DFT-r2SCAN run on LaScGa4 (P6/mmm) (remark: metallic, and in good metals electrons carry most of the heat) finished: bulk/shear modulus ratio = 1.88, longitudinal sound velocity = 4.55 km s⁻¹, sound velocity vT (shear mode) = 2.54 km s⁻¹, vm = 2.83 km s⁻¹, Debye temperature θD = 309 K, minimum lattice contribution to the thermal conductivity = 0.72 W/(m·K)
GW (G₀W₀@r²SCAN) run on BaTa6O16 (Amm2) finished: calculated band gap Eg = 3.99 eV